{"compound": "protonation of adsorbed acac by N2H4* to form Hacac* and NH2NH* on Ru(0001)", "system": "Hacac: acetylacetone (enol), acac: acetylacetonate", "method": "harmonic transition-state theory on RPBE//rev-vdW-DF2", "remark": "close to its periodic image, so may depend on the cell's size; a lower minimum lies just before the saddle", "log10 of the forward rate constant in s⁻¹ (200 °C, per site at unit coverages)": 10.8, "log10 of the forward rate constant in s⁻¹ (300 °C, per site at unit coverages)": 11.1, "log10 of the forward rate constant in s⁻¹ (400 °C, per site at unit coverages)": 11.2}
{"compound": "the reaction H2* → 2 H* on Mo(321) precovered with 5.4 SiCl per nm²", "system": "1.11 nm² cell", "method": "harmonic transition-state theory on rev-vdW-DF2", "remark": "this method missed its lab check on clean surfaces' barriers; an adsorbed state may be short-lived; it may split as it lands; the layer is metastable", "log10 of the forward rate constant in s⁻¹ (200 °C)": 12.2, "log10 of the forward rate constant in s⁻¹ (300 °C)": 12.4, "log10 of the forward rate constant in s⁻¹ (400 °C)": 12.5}
{"compound": "the reaction AlH(CH3)2Cl* → AlH(CH3)Cl* + CH3* on Al/Rh-terminated RhAl(110)", "method": "harmonic transition-state theory on r²SCAN+rVV10//rev-vdW-DF2", "remark": "the same calculation in rev-vdW-DF2 missed its lab check on barriers; a bond is so stretched that an adsorbate may be little more than its pieces; only an estimate, as no saddle converged", "log10 of the forward rate constant in s⁻¹ (200 °C)": 13.0, "log10 of the forward rate constant in s⁻¹ (300 °C)": 13.1, "log10 of the forward rate constant in s⁻¹ (400 °C)": 13.0}
{"compound": "reaction AlH3(N(CH3)3)* → AlH3* + N(CH3)3* on Ir(111) precovered with 11.6 F per nm²", "system": "1.03 nm² cell", "method": "harmonic transition-state theory on rev-vdW-DF2", "remark": "this method missed its lab check on clean surfaces' barriers; it may split as it lands; only an estimate, as no saddle converged; may be too fast, as any rise to the separated fragments isn't counted", "log10 of the forward rate constant in s⁻¹ (200 °C)": -15.5, "log10 of the forward rate constant in s⁻¹ (300 °C)": -10.3, "log10 of the forward rate constant in s⁻¹ (400 °C)": -6.7}
{"compound": "surface reaction Al(CH3)3(a) → Al(CH3)2(a) + CH3(a) on Al-terminated θ-CuAl2(001) in the presence of preadsorbed Cu (21.9 atoms nm⁻²)", "system": "1.46 nm² cell", "method": "harmonic transition-state theory on rev-vdW-DF2", "remark": "this method missed its lab check on clean surfaces' barriers; the surface itself rearranges; the layer rearranges into a lower form than its reference; an adsorbed state may be short-lived; the layer has a lower arrangement that the search missed; the barrier may be too high, as the path starts above the reactants' lowest state; counts from the reactant's rearranged layer; the top may be too high, as its layer is in a higher form than the reactant's; the layer is metastable", "log10 of the forward rate constant in s⁻¹ (200 °C)": 7.2, "log10 of the forward rate constant in s⁻¹ (300 °C)": 8.2, "log10 of the forward rate constant in s⁻¹ (400 °C)": 8.9}
{"compound": "the reaction SiHCl3* → SiCl3* + H* on Si-terminated C54-TiSi2(111) precovered with 8.8 Si per nm²", "system": "1.36 nm² cell", "method": "harmonic transition-state theory on optB88-vdW//rev-vdW-DF2", "remark": "the same calculation in rev-vdW-DF2 missed its lab check on clean surfaces' barriers", "log10 of the forward rate constant in s⁻¹ (200 °C)": 2.6, "log10 of the forward rate constant in s⁻¹ (300 °C)": 4.2, "log10 of the forward rate constant in s⁻¹ (400 °C)": 5.4, "log10 of the backward rate constant in s⁻¹ (300 °C, per site at unit coverages)": 0.0, "log10 of the reaction probability per collision from the gas (300 °C)": -7.8}
{"compound": "PF2(ads) → PF(ads) + F(ads) on the Co(0001) surface", "method": "harmonic transition-state theory on rev-vdW-DF2", "remark": "this method missed its lab check on barriers", "log10 of the forward rate constant in s⁻¹ (200 °C)": 5.3, "log10 of the forward rate constant in s⁻¹ (300 °C)": 6.6, "log10 of the forward rate constant in s⁻¹ (400 °C)": 7.6, "log10 of the backward rate constant in s⁻¹ (300 °C, per site at unit coverages)": 5.7}
{"compound": "surface decomposition of CHOH* to HCO* + H* on the Si termination of Mo3Si(110)", "method": "harmonic transition-state theory on r²SCAN+rVV10//rev-vdW-DF2", "remark": "the same calculation in rev-vdW-DF2 missed its lab check on barriers", "log10 of the forward rate constant in s⁻¹ (200 °C)": 7.2, "log10 of the forward rate constant in s⁻¹ (300 °C)": 8.3, "log10 of the forward rate constant in s⁻¹ (400 °C)": 9.0, "log10 of the backward rate constant in s⁻¹ (300 °C, per site at unit coverages)": 7.4}
{"compound": "reaction Rh(acac)(cod)* + O* → Rh(cyclo[CH2CH2CHCHCH2CHCHCH])(acac)* + OH* on Rh(111)", "system": "acac: acetylacetonate, cod: 1,5-cyclooctadiene", "method": "harmonic transition-state theory on optB88-vdW//rev-vdW-DF2", "remark": "the same calculation in rev-vdW-DF2 missed its lab check on barriers", "log10 of the forward rate constant in s⁻¹ (200 °C, per site at unit coverages)": -4.3, "log10 of the forward rate constant in s⁻¹ (300 °C, per site at unit coverages)": -1.2, "log10 of the forward rate constant in s⁻¹ (400 °C, per site at unit coverages)": 0.9, "log10 of the backward rate constant in s⁻¹ (300 °C, per site at unit coverages)": -1.1}
{"compound": "decomposition of adsorbed SiClF2 to adsorbed SiF2 and adsorbed Cl on the silicon-terminated (10-11) face of hexagonal MoSi2", "method": "harmonic transition-state theory on rev-vdW-DF2", "remark": "this method missed its lab check on barriers; the saddle has no imaginary mode on a rigid slab", "log10 of the forward rate constant in s⁻¹ (200 °C)": 11.4, "log10 of the forward rate constant in s⁻¹ (300 °C)": 11.6, "log10 of the forward rate constant in s⁻¹ (400 °C)": 11.7, "log10 of the backward rate constant in s⁻¹ (300 °C, per site at unit coverages)": 7.1}
{"compound": "breakdown of Ti(NH3)F already adsorbed on N/Ti-terminated TiN(100) into TiF* and NH3*", "method": "harmonic transition-state theory on r²SCAN+rVV10//rev-vdW-DF2", "remark": "the same calculation in rev-vdW-DF2 missed its lab check on barriers", "log10 of the forward rate constant in s⁻¹ (200 °C)": 6.5, "log10 of the forward rate constant in s⁻¹ (300 °C)": 7.6, "log10 of the forward rate constant in s⁻¹ (400 °C)": 8.4}
{"compound": "reaction Ti(N(CH3)2)2(C2H5)Cl* → Ti(N(CH3)2)2Cl* + C2H5* on Al-terminated γ-TiAl(110)", "method": "harmonic transition-state theory on rev-vdW-DF2", "remark": "this method missed its lab check on barriers", "log10 of the forward rate constant in s⁻¹ (200 °C)": 7.6, "log10 of the forward rate constant in s⁻¹ (300 °C)": 8.7, "log10 of the forward rate constant in s⁻¹ (400 °C)": 9.4, "log10 of the backward rate constant in s⁻¹ (300 °C, per site at unit coverages)": 5.3}
{"compound": "surface decomposition of Al(C2H5)I* to Al(C2H5)* + I* on the Al termination of Al3Ti(110)", "method": "harmonic transition-state theory on optB88-vdW//rev-vdW-DF2", "remark": "the same calculation in rev-vdW-DF2 missed its lab check on barriers", "log10 of the forward rate constant in s⁻¹ (200 °C)": 11.7, "log10 of the forward rate constant in s⁻¹ (300 °C)": 11.8, "log10 of the forward rate constant in s⁻¹ (400 °C)": 11.9, "log10 of the backward rate constant in s⁻¹ (300 °C, per site at unit coverages)": 12.6}
{"compound": "cleavage of a bond to H in SiH3N(C(CH3)(NCH3))(CH3)* forming SiH2N(C(CH3)(NCH3))(CH3)* and H* on CsCl-type RuSi(110) terminated by a mixed Ru/Si layer", "method": "harmonic transition-state theory on optB88-vdW//rev-vdW-DF2", "remark": "the same calculation in rev-vdW-DF2 missed its lab check on barriers; it probably has a faster way to split; no saddle was found on the path", "log10 of the forward rate constant in s⁻¹ (200 °C)": 8.1, "log10 of the forward rate constant in s⁻¹ (300 °C)": 8.9, "log10 of the forward rate constant in s⁻¹ (400 °C)": 9.6, "log10 of the backward rate constant in s⁻¹ (300 °C, per site at unit coverages)": 6.6, "log10 of the reaction probability per collision from the gas (300 °C)": 0.0}
{"compound": "reaction CoCp(CO)* → Co(CO)* + (Cp)* on Si-terminated CoSi2(111)", "method": "harmonic transition-state theory on rev-vdW-DF2", "remark": "this method missed its lab check on barriers", "log10 of the forward rate constant in s⁻¹ (200 °C)": 8.5, "log10 of the forward rate constant in s⁻¹ (300 °C)": 9.4, "log10 of the forward rate constant in s⁻¹ (400 °C)": 10.0, "log10 of the backward rate constant in s⁻¹ (300 °C, per site at unit coverages)": 6.2}
{"compound": "the reaction Al(CH3)2* + WCl5* → Al(CH3)2Cl* + WCl4* on W(110)", "method": "harmonic transition-state theory on rev-vdW-DF2", "remark": "this method missed its lab check on barriers; close to its periodic image, so may depend on the cell's size; only an estimate, as no saddle converged; further bonds break past the saddle", "log10 of the forward rate constant in s⁻¹ (200 °C, per site at unit coverages)": 10.7, "log10 of the forward rate constant in s⁻¹ (300 °C, per site at unit coverages)": 11.0, "log10 of the forward rate constant in s⁻¹ (400 °C, per site at unit coverages)": 11.1, "log10 of the backward rate constant in s⁻¹ (300 °C, per site at unit coverages)": 6.7}